ωB97X-D3(BJ) gives the gas-phase reaction MoOF4 + SiH(OSiH3)3 → MoO(Si(OSiH3)3)F3 + HF (second reactant: a molecular model of a hydride; surface modeled: silica) a molar reaction entropy ΔrS at T = 298 K and p = 1 bar of -24.4 J/(mol K) and a ΔZPE_rxn of -2.2 kJ/mol.

HSE06//r2SCAN+rVV10 gives the reaction HF(g) → HF(surface, split or whole) on AlN(0001), with NH2 on three in four of the top Al atoms and NH3 on the rest, after adsorbing 1.0 HF per nm² (1.00 nm² cell) (remark: not checked against measurements; the polar slab has an unscreened field) a mean energy change of the reaction on going from zero to this coverage of -1.74 eV.

ωB97M-V//ωB97X-D3(BJ) gives the gas-phase dissociative ionization e⁻ + C2HCl3 → CCl2⁺ + CHCl + 2 e⁻ (parent molecule: trichloroethylene) (remark: a ground state's spin is unsure) a thermochemical threshold at 0 K of 14.86 eV.

r²SCAN gives S at the Σ19 (331)[1-10] symmetric tilt grain boundary in fcc Cu (one solute atom per 1.11 nm²) (remark: only its sign was checked against measurements) a Rice-Wang strengthening energy per solute atom (positive = strengthening, negative = embrittling), solute in its most stable site on either fracture surface of -1.86 eV and a change in work of separation per unit area (solute at its most stable site on either fracture surface) of -0.27 J m⁻².

HSE06 on r2SCAN geometries gives an O atom (bonded to 2 In and 3 Zn; to 2 In and 2 Zn without the defect; 3.80 Å from the defect) at an O vacancy (charge +2; the missing O was bonded to 1 In, 1 Ga and 2 Zn; nearest metals In at 2.3 Å, Zn at 2.4 Å, Zn at 2.5 Å, Ga at 2.8 Å and Zn at 3.4 Å) in low-density a-InGaZnO4 (ρ = 5.24 g/cm³) (remark: such values missed their lab check; a learned potential made the glass) a ¹⁷O QCC (C_Q) of -1.74 MHz.

r2SCAN ΔSCF on r2SCAN+rVV10 geometries predicts that an S atom (in C2H5S; bonded to C, and to La of the surface; accepting 4 H bonds from O) of reacted EtSH (split into C2H5S (on La) and H (on O)) on hydroxylated hexagonal La2O3(0001), with 10.0 OH per nm² (coverage 0.83 per nm²) (remark: not checked against measurements; one of several forms of this termination; the surface is metastable, as it has a lower form; other products may be lower) has an initial-state part of the S 2p3/2 shift (relative to S bonded to H and C in gaseous EtSH) of -2.41 eV.

HSE06 on r2SCAN+rVV10 geometries gives anatase TiO2 with 2 In for Ti and 1 Mo for Ti in 8 formula units (lowest arrangement found, stress-free) (remark: the same calculation in r2SCAN+rVV10 missed its lab check; these methods wrongly put other TiO2 phases below rutile) a total energy referenced to the rutile polymorph of -4.1 meV per formula unit.

PBEsol ΔSCF on r2SCAN geometries predicts that the vacancy–chlorine complex (V_O–Cl_O) in α-alumina (charge +1, atom: Al with 3 O at 1.79 to 2.10 Å and 1 Cl at 2.19 Å, 1.4 Å from the defect) (remark: such values missed their lab check, which had only other elements) has an Al 2p XPS chemical shift relative to the defect-free host of -0.07 eV.

r2SCAN with a full core hole predicts that an O atom (of a hydroxyl; neighbours In at 2.18 Å (which has 5 O), In at 2.19 Å (5 O); H at 0.982 Å; 0.98 Å from the defect) at interstitial H (charge +1; as a hydroxyl; nearest metals In at 2.6 Å, In at 2.6 Å, In at 3.0 Å, In at 3.1 Å and In at 3.2 Å) in amorphous indium gallium zinc oxide with an atomic ratio of In:Ga:Zn = 10:1:1 (remark: such values missed their lab check; a learned potential made the glass; includes a lasting rearrangement of the glass) has an O K-edge XANES onset shift (same atom, with defect minus without) of 1.95 eV and an O K-edge absorption centroid shift relative to the same atom without the defect of 1.20 eV.

PBEsol gives the coincidence interface of Al3Sc(111) with Ti(0001) (CSL-type match of 1:4 surface cells, in-plane rotation 0°, Ti strain -1.6% and -1.6%) (remark: not checked against measurements; an idealized interface) a work of cleavage in Al3Sc, interfacial layer retained at the interface of 2.74 J m⁻².

DD-RSH-CAM gives Co on Al's site in CuAu-ordered GaAlAs2 [P-4m2] (an ordered alloy) (remark: this method missed its lab check) a highest stable charge state of 0.00 e and a minimum stable charge q_min of -1 e.

r²SCAN predicts that an O atom (bonded to 1 In, 2 Ga and 1 Zn; 2.77 Å from the defect) at an O vacancy holding one H (charge +1; as H on metal; the missing O was bonded to 1 Ga and 2 Zn; nearest metals Ga at 1.9 Å, Zn at 2.0 Å, Zn at 2.3 Å, In at 3.0 Å and Ga at 3.4 Å) in amorphous In-Ga-Zn oxide (In:Ga:Zn = 5:1:3) (remark: not checked against measurements; a learned potential made the glass; without the cell's charged background, about 0.2 eV higher per unit of positive charge; with the core hole its sign may differ) has an initial-state O 1s core-level shift (CLS) from the mean O binding energy in the defect-free film of 1.20 eV and an initial-state O 1s core-level shift (CLS) from the same atom's binding energy in the pristine structure of 0.12 eV.

harmonic transition-state theory on r2SCAN+rVV10//rev-vdW-DF2 gives splitting of AlH(CH3)2Cl* into AlH(CH3)Cl* and CH3* on Al-terminated γ-TiAl(110) (remark: the same calculation in rev-vdW-DF2 missed its lab check on barriers; a lower path, on which other bonds change too, may exist; the slab's lower magnetic state isn't used; further bonds break past the saddle) a log10 of the reverse rate coefficient in s⁻¹ per surface site at 300 °C, for unit coverages of the reacting species of 9.3.

optB86b-vdW predicts that monolayer InSe on a polar monolayer of α-In2Se3-type Al2Te3 (1×1 on 1×1 cells, the polar layer strained to fit, the polar layer's dipole towards InSe, which lies on its fourfold side) (remark: not checked against measurements; rough, as the gap is nearly or fully closed) has an interlayer binding energy per unit area of 19.33 meV/Å^2, an interlayer gap Δz between the interfacial atomic planes of 3.220 Å and an electrostatic potential offset of the upper vacuum from the lower vacuum of 0.986 V.

r2SCAN ΔSCF on HSE06 geometries predicts that an O atom (bonded to 1 Si at 1.60 Å and 1 Ga at 1.79 Å with an angle of 108°; 2.8 Å into the amorphous SiO2 from the interface at the N face (000-1) of GaN) in a stack of SiO2 on polar-face GaN (remark: atoms' shifts narrowly missed their lab check; one small model of the interface) has an O 1s BE shift (reference: mean peak position inside the amorphous SiO2 film) of -1.61 eV.

ωB97M-V/SMD//B3LYP-D4 gives the reaction Si(SiH3)(SnH3)(OH)-H + F⁻ (Si-H cleavage, aqueous, SiGeSn cluster model) (3 further explicit waters, etchant at 1 mol/L) (remark: this method missed its lab check) an electronic energy of the pre-reaction complex with respect to the separated reactants of -49.1 kJ/mol and an electronic energy change from the isolated reactants to the product complex of -85.3 kJ/mol.

r2SCAN + transition-state theory with a kT/h prefactor gives an N dangling bond (backed by two Si) near the interface of Si3N4 on the polar faces of Al0.25Ga0.75N (5.2 Å into the amorphous Si3N4 from interface 1, the metal face, (0001), of Al0.25Ga0.75N against Si3N4, total charge 0, reaction: N• + H2 → N-H + H) (remark: one path at one site in one model; not checked against measurements) a log₁₀ of the forward reaction rate (s⁻¹) including zero-point energy at 125 °C of 6.1, a log₁₀ of the forward reaction rate (s⁻¹) including zero-point energy at 400 °C of 9.1, a log10(k_rev/s⁻¹) with zero-point energy correction at 125 °C of 5.0 and a log10(k_rev/s⁻¹) with zero-point energy correction at 400 °C of 8.5.

PBEsol on r2SCAN geometries predicts that vacancy-mediated aluminum diffusion in TaC (tantalum carbide) [Fm-3m, No. 225] (Ta-site species + V_Ta pair, chemical-potential range cut off by elemental precipitation or spontaneous vacancies, stability against other compounds not imposed) (remark: the same calculation in r2SCAN missed its lab check; diffusion in real samples may be far faster) has a Q with thermal equilibrium vacancies (Ta-rich limit) of 8.57 eV and a Q with thermal equilibrium vacancies (C-rich limit) of 8.14 eV.

harmonic transition-state theory on optB88-vdW//rev-vdW-DF2 predicts that the reaction Ru(Me-amd)2(CO)* → Ru(Me-amd)(CO)* + Me-amd* on Ru(10-15) (Me-amd: N,N'-dimethylacetamidinate) (remark: the same calculation in rev-vdW-DF2 missed its lab check on barriers; the barrier may be too low, as DFT didn't follow the whole path) has a log10 of the forward rate coefficient in s⁻¹ at 200 °C of 12.6, a log10 of the forward rate coefficient in s⁻¹ at 300 °C of 12.7, a log10 of the forward rate coefficient in s⁻¹ at 400 °C of 12.7 and a log10 of the reverse rate coefficient in s⁻¹ per surface site at 300 °C, for unit coverages of the reacting species of 6.3.

optB88-vdW//rev-vdW-DF2 predicts that SiCl on Si-terminated CoSi2(111) (remark: the same calculation in rev-vdW-DF2 missed its lab check) has a formation energy referenced to gas-phase SiH4, HCl and H2 of -1.28 eV.

binary-encounter-Bethe (BEB) theory on Hartree-Fock orbitals with an ωB97M-V threshold predicts that gaseous ZrF4(CO) (name: carbonyltetrafluorozirconium) (remark: not checked against measurements; its ionization threshold is unsure; Hartree-Fock's electronic state may differ from DFT's) has a total electron ionization cross section at 15 eV of 0.0305 Å², a total electron ionization cross section at 20 eV of 0.741 Å², a total electron ionization cross section at 30 eV of 3.59 Å², a total electron ionization cross section at 50 eV of 6.81 Å², a total electron ionization cross section at 70 eV of 8.34 Å² and a total electron ionization cross section at 100 eV of 9.14 Å².

binary-encounter-Bethe (BEB) theory on Hartree-Fock orbitals with an ωB97M-V threshold gives gaseous Ni(CO)3(OH2) (name: aquatricarbonylnickel) (remark: not checked against measurements; its ionization threshold is unsure; Hartree-Fock's electronic state may differ from DFT's) a Maxwellian EII rate coefficient at kT_e = 2 eV of 2.8e-16 m³/s, a Maxwellian EII rate coefficient at kT_e = 3 eV of 1.8e-15 m³/s, a Maxwellian EII rate coefficient at kT_e = 5 eV of 1.1e-14 m³/s and a Maxwellian EII rate coefficient at kT_e = 10 eV of 6.6e-14 m³/s.

transition-state theory on rev-vdW-DF2//r2SCAN+rVV10 gives the reaction O-[C5H13O2Si]* + Hf(OtBu)4 → O-Hf(OtBu)3* + [C5H13O2Si]OtBu (Hf(OtBu)4 = tetrakis(tert-butoxo)hafnium) at a full inhibitor layer of trimethoxy(propyl)silane (bound by Si(nPr)(OMe)3 + H* → SiC5H13O2* + CH4O; 2.8 per nm²) on non-crystalline SiO2 with 4.1 surface OH groups per square nanometer (10 Pa gas pressure, 1.45 nm² cell) (remark: not checked against measurements; from a constrained structure, not a true saddle; one patch of a glass that a learned potential made; the slab has a lower form; with estimated vibrations) a decadic logarithm of the rate coefficient in s⁻¹ for reaction out of the adsorbed state at 250 °C of -45.4.

r2SCAN-D4//ωB97X-D3(BJ) predicts that the gas-phase dissociative ionization e⁻ + Se(SMe)2 → Se(SMe)⁺ + SMe + 2 e⁻ (remark: not checked against measurements) has a thermochemical threshold at 0 K of 10.53 eV.

unimolecular rate theory on ωB97M-V//PBE0-D3(BJ) predicts that gaseous Al(CH3CH(CH2)CH3)2(CH3O) (N2 bath gas at 100 Pa, reactant at 10 Pa) (remark: this method missed its lab check on main-group rates) has a log10 of the total first-order rate constant for one-step unimolecular decomposition, in s⁻¹, at 100 °C of -10.0, a log10 of the total first-order rate constant for one-step unimolecular decomposition, in s⁻¹, at 200 °C of -5.1, a log10 of the total first-order rate constant for one-step unimolecular decomposition, in s⁻¹, at 300 °C of -1.9, a log10 of the total first-order rate constant for one-step unimolecular decomposition, in s⁻¹, at 400 °C of 0.3 and a T_dec (total one-step unimolecular decomposition rate = 0.01 s⁻¹) of 295 °C.

transition-state theory on r2SCAN+rVV10 predicts that the reaction BH2* → BH* + H* (decomposition of an adsorbed fragment; the group's H moves to a surface Ge atom that is three or more bonds from its site, and its B atom bonds to a surface Ge atom that is bonded to its site) at the two atoms of one dimer (Ge-BH2 and Ge-H) on otherwise clean germanium(001)-2×1, strained by +1.5% in-plane (periodic surface cell, 2.64 nm²) (remark: this method missed its lab check on barriers; the surface rearranged as it relaxed) has a decadic logarithm of the kinetic constant for passing over the barrier, k in s⁻¹, at 300 °C of -1.2, a decadic logarithm of the kinetic constant for passing over the barrier, k in s⁻¹, at 400 °C of 0.9 and a decadic logarithm of the kinetic constant for passing over the barrier, k in s⁻¹, at 500 °C of 2.5.

harmonic transition-state theory on rev-vdW-DF2 gives the reaction cyclo[CH(SiH2)CHCHCHCH]* → cyclo[CH(SiH)CHCHCHCH]* + H* on Si-terminated C49-TiSi2(021) (axes a < c < b) (remark: this method missed its lab check on barriers; the saddle has no imaginary mode on a rigid slab; the surface itself rearranges; the barrier may be too low, as DFT didn't follow the whole path) a log10 of the forward rate coefficient in s⁻¹ at 200 °C of 9.6, a log10 of the forward rate coefficient in s⁻¹ at 300 °C of 10.2, a log10 of the forward rate coefficient in s⁻¹ at 400 °C of 10.7 and a log10 of the reverse rate coefficient in s⁻¹ per surface site at 300 °C, for unit coverages of the reacting species of 5.6.

harmonic transition-state theory on rev-vdW-DF2 predicts that the Si2H6* + F* -> SiH3SiH2* + HF* step on the Si-terminated TaSi2(10-12) slab (remark: this method missed its lab check on barriers; an adsorbate has partly split; a lower path, on which other bonds change too, may exist; a much lower path may exist) has a log10 of the forward reaction rate per site in s⁻¹ at unit coverages and 200 °C of -9.2, a log10 of the forward reaction rate per site in s⁻¹ at unit coverages and 300 °C of -5.0 and a log10 of the forward reaction rate per site in s⁻¹ at unit coverages and 400 °C of -2.0.

LC-ωPBE-D3(BJ)/SMD//B3LYP-D4 predicts that the aqueous cleavage of the Si-O bond of Si(OH)3-OSO2OH (a cluster model of SiO2 in sulfuric acid) by OH⁻ (with 3 extra explicit water molecules and 1 M etchant, via an associative route) (remark: this method missed its lab check) has an activation free energy at 25 °C (largest rise from the reactants or any earlier minimum) of 39.6 kJ/mol and a decadic logarithm of the Eyring–Polanyi rate per bond in s⁻¹ at 25 °C with etchant at 1 mol dm⁻³ of 5.9.

r2SCAN (VASP) gives In on Al's site at the intrinsic stacking fault on (111) in AlSb [F-43m] (charge 0) a relaxation volume at a bulk-like site far from the fault plane of 9.8 Å³.

r2SCAN+rVV10 predicts that the reaction Sn-O + HF → Sn-F + H-O of one molecule with one Sn-O bond in amorphous SnO2 (at one 2.05 Å bond picked for a low transition state, with the attacked Sn bonded to 5 O, and the leaving O to 3 Sn at angles of 106° and 126° to the bond) (remark: a learned potential made the glass; other bonds change too; the molecule falls apart with no barrier; the attacked bond doesn't fully break) has a ΔE_ZPE for the reaction (starting from the free gas and the empty glass) of 0.11 eV.

HSE06 ΔSCF on r2SCAN geometries gives the O atom (of those within 4 Å) whose 1s level changes most at an O vacancy holding one H (charge -1; with two electrons trapped on metals) in amorphous ternary oxide containing indium and zinc in a mole ratio of 1 to 2 (remark: not checked against measurements; a learned potential made the glass; most sites may ionize in a larger cell; most sites are probably less stable than at charge +1) a 1-standard-deviation spread of the O 1s XPS chemical shift over 4 sites of 0.70 eV.